Computed values

Calculations on the reaction [C3H7O]* + HfCl4 → Cl* + [C3H7O]HfCl3* at a full inhibitor layer of isopropanol (bound by iPrOH → C3H7O* + ½ H2; 3.8 per nm²), less one molecule per cell, on clean (0001) facet of Ru (A = 1.57 nm² per cell) with rev-vdW-DF2//r2SCAN+rVV10 (remark: not checked against measurements; a higher saddle may lie on the way; an unconfirmed saddle) yield a transition-state energy (relative to the separated reactants) of -2.73 eV and an activation barrier (from the adsorbed state) of 0.20 eV.
With rev-vdW-DF2//r2SCAN+rVV10, we obtain for the reaction [C5H7O2]* + HfCl4 → Cl* + [C5H7O2]HfCl3* at a full inhibitor layer of acetylacetone (enol) (bound by Hacac → C5H7O2* + ½ H2; 2.7 per nm²) on clean (110) facet of W (A = 1.48 nm² per cell) (remark: not checked against measurements; a higher saddle may lie on the way; an unconfirmed saddle) a transition-state energy (relative to the separated reactants) of 0.67 eV and an activation barrier (from the adsorbed state) of 1.00 eV.
With r2SCAN+rVV10, we obtain for the reaction Si-C + NH3 → Si-NH2 + H-C of one molecule with one Si-C bond in hydrogenated amorphous silicon carbide (SiC:H) with 42% H (modelled as Si40C44H60) (at one 1.91 Å bond picked as typical, with the attacked Si bonded to 4 C, and the leaving C to 1 H and 3 Si at angles of 107°, 111° and 115° to the bond) (remark: barely checked against measurements; the glass is a bond-switching model; probably about 0.2 eV too low, to judge by coupled cluster on molecules) a transition-state energy (relative to the free gas and the empty glass) of 3.84 eV and an activation barrier (from the molecule's lowest state beside the bond) of 1.96 eV.
Calculations on the reaction SiH2I2 → SiH2I* + I* at a full inhibitor layer of aniline (bound by aniline → C6H6N* + ½ H2; 4.5 per nm²), less one molecule per cell, on clean TiN(100) (A = 1.78 nm² per cell) with rev-vdW-DF2//r2SCAN+rVV10 (remark: not checked against measurements; an unconfirmed saddle) yield a transition-state energy (relative to the separated reactants) of -0.34 eV and an activation barrier (from the adsorbed state) of 0.35 eV.
With ωB97M-V//r2SCAN+rVV10, we obtain for the reaction [C5H7O2]* + Hf(OtBu)4 → OtBu* + [C5H7O2]Hf(OtBu)3 (Hf(OtBu)4 = tetrakis(tert-butoxo)hafnium) at a full inhibitor layer of acetylacetone (enol) (bound by Hacac + NH2* → C5H7O2* + NH3; 3.4 per nm²) on amorphous Si3N4 with 4.3 NH2 and 4.3 NH per nm² (1.16 nm² cell) (remark: not checked against measurements; from a constrained structure, not a true saddle; its edge-sharing tetrahedra may be unusually reactive; one patch of a glass that a learned potential made; the slab has a lower form) a transition-state energy (relative to the separated reactants) of 5.81 eV.
Calculations on the reaction [C2H3O2]* + Ru(EtCp)(NC4H4) → EtCp* + [C2H3O2]Ru(NC4H4) (Ru(EtCp)(NC4H4) = (ethylcyclopentadienyl)(pyrrolyl)ruthenium) at a full inhibitor layer of acetic acid (bound by AcOH + OH* → C2H3O2* + H2O; 3.4 per nm²) on amorphous SiO2 with 4.1 OH/nm² (A = 1.45 nm² per cell) with optB88-vdW//r2SCAN+rVV10 (remark: not checked against measurements; a higher saddle may lie on the way; from a constrained structure, not a true saddle; one patch of a glass that a learned potential made; the slab has a lower form) yield a transition-state energy (relative to the separated reactants) of 1.71 eV and an activation barrier (from the adsorbed state) of 2.68 eV.
With rev-vdW-DF2//r2SCAN+rVV10, we obtain for the reaction Cu(hfac)2 → Cu(hfac)* + hfac* (Cu(hfac)2 = bis(hexafluoroacetylacetonato)copper) on clean (111) facet of Cu (A = 1.48 nm² per cell) (remark: r2SCAN+rVV10 missed its lab check on barriers) a transition-state energy (relative to the separated reactants) of -1.33 eV and a largest barrier from a minimum on the path itself of 0.16 eV.
With r2SCAN+rVV10, we obtain for the reaction O-[C4H12NSi]* + Mo(NMe2)4 → O-Mo(NMe2)3* + [C4H12NSi]NMe2 (Mo(NMe2)4 = tetrakis(dimethylamido)molybdenum) at a full inhibitor layer of bis(dimethylamino)dimethylsilane (bound by SiMe2(NMe2)2 + H* → SiC4H12N* + C2H7N; 1.8 per nm²) on amorphous Al2O3 with 7.2 OH/nm² (A = 1.11 nm² per cell) (remark: not checked against measurements; an unconfirmed saddle; its electronic state is in doubt; one patch of a glass that a learned potential made; the slab has a lower form) a transition-state energy (relative to the separated reactants) of 1.95 eV and an activation barrier (from the adsorbed state) of 2.57 eV.
Calculations on the reaction HfCl4 → HfCl3* + Cl* at a full inhibitor layer of 3-hexyne (bound by hexyne → C6H9* + ½ H2; 3.4 per nm²), less one molecule per cell, on clean (0001) facet of Co (A = 1.47 nm² per cell) with rev-vdW-DF2//r2SCAN+rVV10 (remark: not checked against measurements; the top may be a constrained point on the way into the layer) yield a transition-state energy (relative to the separated reactants) of -0.35 eV and a shift of the transition-state energy by the inhibitor (inhibited less uninhibited surface, each at its best site) of 1.39 eV.
With HSE06-D3(BJ)//r2SCAN+rVV10, we obtain for the reaction [C2H2N3]* + Hf(NMe2)4 → NMe2* + [C2H2N3]Hf(NMe2)3* (Hf(NMe2)4 = tetrakis(dimethylamido)hafnium) at a full inhibitor layer of 1,2,4-triazole (bound by triazole + OH* → C2H2N3* + H2O; 4.2 per nm²) on amorphous HfO2 with 6.7 OH per nm² (1.19 nm² cell) (remark: not checked against measurements; an unconfirmed saddle; one patch of a glass that a learned potential made) a transition-state energy (relative to the separated reactants) of -0.05 eV and an activation barrier (from the adsorbed state) of 1.26 eV.
Calculations on the reaction Mo(NMe2)4 → Mo(NMe2)3* + NMe2* (Mo(NMe2)4 = tetrakis(dimethylamido)molybdenum) at a full inhibitor layer of aniline (bound by aniline → C6H6N* + ½ H2; 2.6 per nm²) on bare Mo(110) (1.54 nm² cell) with r2SCAN+rVV10 (remark: not checked against measurements; a structure isn't fully relaxed; from a constrained structure, not a true saddle) yield a transition-state energy (relative to the separated reactants) of 3.59 eV, an activation barrier (from the adsorbed state) of 4.35 eV and a shift of the transition-state energy by the inhibitor (inhibited less uninhibited surface, each at its best site) of 7.86 eV.
Calculations on the reaction Si-O + HCl → Si-Cl + H-O of one molecule with one Si-O bond in porous organosilicate glass (SiCOH) with a CH3:Si ratio of 2:3 (Si27C18O45H54 model) (one site selected for low final-state energy, d(Si–O) = 1.63 Å, ∠Si–O–Si = 151°, attacked Si with 3 O and 1 C neighbors, leaving O with 2 Si) with rev-vdW-DF2 on r2SCAN+rVV10 geometries (remark: barely checked against measurements; the glass is a bond-switching model; probably about 0.2 eV too low, to judge by coupled cluster on molecules) yield a transition-state energy (relative to the free gas and the empty glass) of 0.91 eV and an activation barrier (from the molecule's lowest state beside the bond) of 1.25 eV.